DFT results

Q: What does HSE give for orthorhombic FeLaO3 (after r2SCAN+U structural relaxation)?
A: The calculated least direct gap is 3.65 eV.

Q: What does PBE0 give for MoNa3O4Cl (#129) (using the r²SCAN-relaxed structure)?
A: The calculated least direct gap is 6.69 eV.